According to r2SCAN, Bi1 In2 O8 P1 [Immm] has a calculated density of 7.117 g/cm^3, a ⟨dNN⟩ of 1.861 angstrom, an a of 6.231 angstrom, a b-axis lattice constant of 6.564 angstrom, a c-axis length of 6.817 angstrom and an average bond length from Bi to its 6 closest atoms of 2.117 angstrom.